Simulation summary

| Formula | Space group | System | Functional | Result |
|---|---|---|---|---|
| NiAs-type ScTe | P63/mmc | Pb substituting for Sc, 1 in 24 | OFR2 | D(E) averaged from about 0.4 eV below to about 0.4 eV above EF 0.805 states/eV per atom |
| Hf3Zr3GeSi2 | P-62m | - | MN15-L | calculated band gap 0.0 eV |
| Ni4Cu3Al | I4/mmm | - | r2SCAN meta-GGA | D(E) averaged from about 0.2 eV below to about 0.2 eV above EF 0.572 states/eV per atom |
| Hf2S3Te | - | As_Te in a sheet, 1 in every 6 substituted | PET-OMat-S (machine-learned potential) | energy of substitution 1.0 eV |